Computed values

formula  symmetry  theory  result
Cs5CuO2Te  #123  OFR2  volume 36.4 Å³/atom
MgVF6  #225  MACE-MPA-0 (machine-learned potential)  bulk modulus 76 GPa